Calculations on CsAgPdBr6 (P312) with DFT (r2SCAN) yield a r2SCAN gap without the coupling of 0.55 eV.
With DFT (r2SCAN), we obtain for Tl2Sr3O6 (Pbam) a r2SCAN gap without the coupling of 1.12 eV.
Calculations on C11H11NO3S (P-1) with DFT (r2SCAN) yield a r2SCAN gap without the coupling of 3.75 eV.
Calculations on InS (P63/mmc) with DFT (r2SCAN) yield a r2SCAN gap without the coupling of 1.21 eV. When InS (β, orthorhombic, Pnnm) is measured, the band gap is 2.07 eV (indirect).